DFT results

compound, space group, functional, a [angstrom], b [angstrom], c-axis length [angstrom], ρ [g/cm³], average nearest-neighbor distance ⟨d_NN⟩ [angstrom]
orthorhombic ordered Cd0.25Zn0.75S0.75Se0.25, Amm2, r2SCAN, 3.919, 7.932, 11.19, 4.620, 2.389